DFT results

| Compound | Space group | Method | Resistivity ρ at 300 K [μΩ·cm] |
|---|---|---|---|
| LaYSbTe | R3m | r2SCAN | 22.5 |